RbO4Cl in F-43m, (001) plane strained biaxially by -1.2%
functional: PET-OMAD-S (machine-learned potential)
energy relative to the unstrained cell: 0.408 meV/atom
mean in-plane stress, positive in tension: -0.292 GPa

W2MoO9 in Cmmm, +2% biaxial strain in the (001) plane, other dimensions held
functional: PBEsol
energy relative to the unstrained cell: 15.97 meV/atom
mean in-plane stress, positive in tension: 8.579 GPa

low quartz (silicon dioxide), +2.25% (0001) biaxial strain, out-of-plane dimension fixed
functional: non-SCC DFTB (tight binding)
energy relative to the unstrained cell: 2.854 meV/atom
mean in-plane stress, positive in tension: 1.572 GPa

SnCSi6 in P-42m, +0.75% strain applied along the [001] axis
functional: SevenNet-l3i5 (machine-learned potential)
energy relative to the unstrained cell: 0.214 meV/atom
uniaxial stress, positive in tension: 0.486 GPa

epsilon-InSe in P-6m2, +2% biaxial strain in the (0001) plane, other dimensions held
functional: PBE+D3(BJ)
energy relative to the unstrained cell: 5.099 meV/atom
mean in-plane stress, positive in tension: 1.594 GPa

L21 TiFe2Sn, (001) plane strained biaxially by -1%
functional: PET-OMAD-S (machine-learned potential)
energy relative to the unstrained cell: 2.966 meV/atom
mean in-plane stress, positive in tension: -3.592 GPa

ordered Ge0.5Si0.5O2 in Pmn2_1, +2.4% (001) biaxial strain, out-of-plane dimension fixed
functional: MACE-MPA-0 (machine-learned potential)
energy relative to the unstrained cell: 18.83 meV/atom
mean in-plane stress, positive in tension: 13.46 GPa

SnSi5 in P2_1/m, (001) plane strained biaxially by +1%
functional: GFN1-xTB (tight binding)
energy relative to the unstrained cell: 2.149 meV/atom
mean in-plane stress, positive in tension: 1.462 GPa